Simulation summary

amorphous form of InGaZnO4, Ga atom (bonded to 5 O; 2.81 Å from the defect) at an O vacancy (charge 0; the missing O was bonded to 1 In, 1 Ga and 1 Zn; nearest metals Ga at 1.8 Å, In at 2.1 Å, Zn at 2.4 Å, Ga at 2.8 Å and Ga at 3.2 Å) by r2SCAN (remark: not checked against measurements; a learned potential made the glass; it may ionize in a larger cell; with the core hole its sign may differ) => Ga 1s binding energy shift in the initial-state approximation, relative to the Ga mean in the pristine film 0.16 eV, initial-state chemical shift of the Ga 1s XPS binding energy from the same atom's defect-free value 0.05 eV